First-principles data

[DFT-r2SCAN] tetragonal Ga2Cu4TiMg (P4/mmm): K_0 = 124 GPa
[DFT-r2SCAN] tetragonal ZnPd4Y2Ge3 (P-4m2): K_0 = 126 GPa